DFT results

crystal	symmetry	theory	result
Cu2 Mg1 Rh1 Sc4	R-3m, #166	r2SCAN	bare Drude plasma energy 4.08 eV; minimum principal-axis bare plasma energy ħω_p,min 3.64 eV; lowest plasmon frequency 12.77 eV; negative of the ratio of the real to the imaginary part of the permittivity at 633 nm 0.15; percentage of solar radiation absorbed by an opaque slab 42 %; daylight transmission at 10 nm thickness 35 %
Au4 Ga1 Sn1	C2/m, #12	r2SCAN	atomic volume 19 A^3/atom
As1 Co1 Ta4	P4/mcc, #124	r2SCAN	Co quadrupolar coupling constant C<sub>Q</sub> (absolute value) 58.3 MHz; highest ν<sub>NQR</sub>(Co) 12.5 MHz; principal component of the electric field gradient at the arsenic site 15.6 ×10²¹ V/m²; η<sub>Q</sub>(As) 0.00; As quadrupolar coupling constant C<sub>Q</sub> (absolute value) 117 MHz; highest ν<sub>NQR</sub>(As) 58.7 MHz
Cr1 Nb1 O6 Zr1	P4<sub>2</sub>nm, #102	r²SCAN+U	magnetization M 0.0 Bohr magnetons per atom
As3 Sr1 Zn3	P6<sub>3</sub>/m, #176	r²SCAN+rVV10	position of the reflectivity dip 660 nm; reflectance at the local minimum of the reflection spectrum 15 %
Ca1 Ga4 Rh1	Pmma, #51	r2SCAN	C<sub>abs</sub>/V of a small sphere in water (400–700 nm) 11 μm²/μm³; C<sub>abs</sub>/V of a small sphere in water (700–1350 nm) 4.0 μm²/μm³
Br6 In1 Rb3	P2<sub>1</sub>/c, #14	r²SCAN+rVV10	electron DOS mass m<sub>de</sub> 0.72 m₀; effective density of states in the conduction band at room temperature 1.5e+19 cm^-3; E<sub>CB2</sub> − E<sub>CB1</sub> 0.15 eV; hole effective mass m<sub>h</sub>* 11 m₀; valence-band density-of-states effective mass 12 m₀; 300 K effective density of valence-band states N<sub>V</sub> 1e+21 cm^-3
MnVBr4	P2/m	r²SCAN+U+rVV10	average QTAIM charge of Mn 1.35 e; average QTAIM charge of V 1.35 e; average QTAIM charge of Br -0.67 e